First-principles data

| Crystal | Case | Theory | Remark | Result |
|---|---|---|---|---|
| reduced-density amorphous InGaZnO4 (ρ = 5.53 g cm⁻³) | O atom (bonded to 2 In and 2 Ga; 2.59 Å from the defect) at an O vacancy holding two H (charge 0; as two H on metals; the missing O was bonded to 2 In and 1 Zn; nearest metals In at 2.0 Å, Zn at 2.1 Å, In at 2.1 Å, Zn at 3.6 Å and Zn at 3.6 Å) | HSE06 on r2SCAN geometries | such values missed their lab check; a learned potential made the glass | oxygen-17 quadrupolar coupling C_Q -2.78 MHz |
| anatase polymorph of TiO2 with 2 In and 2 Ta incorporated substitutionally at Ti sites for every 8 formula units | lowest-energy configuration found, relaxed to zero stress, space group P-1, parent anatase axes with a ≤ b, single domain at 0 K and constant strain | DFT (LDA) | the same calculation in r2SCAN+rVV10 missed its lab check | smallest eigenvalue of the static dielectric tensor 15.2; second-largest eigenvalue of the total (electronic + ionic) dielectric tensor 43.2; highest principal value of the static permittivity tensor 59.8 |
| Cl⁺ + O + 2e⁻ channel in the electron ionization of gas-phase ClO | - | ωB97M-V//ωB97X-D3(BJ) | not checked against measurements | 0 K thermochemical limit for the reaction 15.77 eV |
| Mg atom dissolved interstitially in amorphous Al2SiO5 | charge 0 e, most stable site in each amorphous cell, cell-averaged | DFT-r2SCAN | this method missed its lab check; a learned potential made the glass | d_NN of Mg 2.00 angstrom |
| vacancy-compensated Al-doped Pca2₁ ZrO2, Al on 6.25% of cation sites and vacancies on 1.56% of O sites | (111) film, +2% epitaxial strain, one Zr30Al2O63 SQS supercell | HSE06 on r2SCAN+rVV10 geometries | not checked against measurements; the polar phase is strongly distorted | calculated band gap E_g (counting any defect levels) 5.08 eV |
| Cu (111), bare | inhibitor layer of butylsilane (bound by SiH3(nBu) → SiC4H11* + ½ H2), in-plane cell area 1.48 nm² | rev-vdW-DF2//r2SCAN+rVV10 | r2SCAN+rVV10 missed its lab check on layers' densities and losses; a denser layer of further products may form | reaction energy per added molecule from 5.4 to 6.1 per nm² -0.94 eV |
| wurtzite AlN with Ca on 8.33% of the cation sites and Hf on 8.33% of the cation sites | (0001) film at -2% biaxial strain, one quasi-random Al40Ca4Hf4N48 cell | DFT (LDA) | the same calculation in r2SCAN+rVV10 missed its lab check | ε_∞ perpendicular to c 4.93; ε_∞ parallel to c 5.20 |
| amorphous In-Ga-Zn oxide (In:Ga:Zn = 4:2:3) | O atom (of those within 4 Å) whose 1s level changes most at interstitial H (charge -1) | DFT-r2SCAN | such values missed their lab check; a learned potential made the glass; some sites include a lasting rearrangement of the glass; most sites probably have a lower form | site-averaged magnitude of C_Q for ¹⁷O (23 sites) 3.52 MHz; unsigned ¹⁷O QCC (C_Q), min. over 23 sites 1.35 MHz; largest absolute ¹⁷O NQCC (C_Q) of 23 oxygen sites 5.67 MHz; 1σ width of the distribution of oxygen-17 quadrupolar coupling (C_Q) magnitudes over 23 sites 1.29 MHz |
| adsorbed Zn atom on Rh(111) | - | detailed balance with unit sticking on optB88-vdW//rev-vdW-DF2 | the same calculation in rev-vdW-DF2 missed its lab check on binding energies | log10(k_d/s⁻¹) for desorption at 200 °C -3.3; log10(k_d/s⁻¹) for desorption at 300 °C -0.3; log10(k_d/s⁻¹) for desorption at 400 °C 1.8 |
| corundum (aluminum(III) oxide) | arsenic atom occupying an aluminum lattice site, most stable configuration of each charge state | DFT-r2SCAN | not checked against measurements | (-/0) acceptor level above the valence band 5.23 eV; d(E_T − E_V)/dp, 0/-1 level 22 meV/GPa; shift per unit pressure of the (0/-1) trap depth measured from the conduction band edge, E_C − E_T 28 meV/GPa |
| gas-phase reaction Si3H8 → SiH3SiHSiH3 + H | - | a collision-limit estimate on CCSD(T)//PBE0-D3(BJ) with Lindemann falloff | not checked against measurements | decadic logarithm of the maximum rate coefficient in s⁻¹ at 300 °C in 100 Pa of N2 -15.8 |
| Ru atom dissolved interstitially in amorphous Ru70Ta30 | optimized from starting points in the largest free-volume pockets, avg. over sites | RPBE on r2SCAN geometries | the same calculation in r2SCAN missed its lab check; a learned potential made the glass; other atoms move most in some hops; single hops understate the barrier to diffusion | lowest single-hop migration barrier 1.67 eV |
| bare (110)-oriented tungsten surface | Zn atom (in C2H5Zn; bonded to C, and to 3 W of the surface) of reacted ZnEt2 (split into C2H5Zn (on W) and C2H5 (on W)), adsorbed at an areal density of 0.88/nm² | r2SCAN on r2SCAN+rVV10 geometries | other products may be lower | atoms-in-molecules (AIM) charge on Zn in the ground state 0.25 e; q_Bader(Zn) with the core hole (hole charge included) 0.45 e; extra electrons in the adsorbate's Bader volumes with the core hole relative to the ground state (overestimate of charge transfer) 0.85 |
| β-Si3N4(0001) with NH2 and NH coverages of 6.0 and 6.0 nm⁻² | band of the bend of NH bonded to two Si (mixed with the wag of NH2 bonded to Si; the lower in wavenumber of 2 such; one mode per cell) at the reacting site after the step N-H* + MoCl5 → N-MoCl4* + HCl, 1.5 nm² per periodic cell | r2SCAN+rVV10 | the product may have lower forms; less sure, as it couples to atoms that were held | band composition (share of the assigned motion) 55 % |
| rutile TiO2 with 1 Ba for Ti and 2 Ta for Ti in 16 formula units | lowest arrangement found, stress-free, space group P1, the ideal rutile cell's axes a ≤ b | PBEsol on r2SCAN+rVV10 geometries | this method missed its lab check; the rutile cell is partly reconstructed; the rutile cell can't hold a distortion that may lower it | high-frequency dielectric constant along a 6.54; relative permittivity at optical frequencies for E ∥ b 6.62; optical dielectric constant along the c axis 7.57 |
| gaseous GeCl2 | name: germanium dichloride | ωB97M-V//ωB97X-D3(BJ) | - | Ge 4p character of the excess-electron orbital in the relaxed anion 85 %; Cl 3p character of the excess-electron orbital in the relaxed anion 12 %; root-mean-square orbital radius r_rms of the excess electron (relaxed anion) 1.9 angstrom |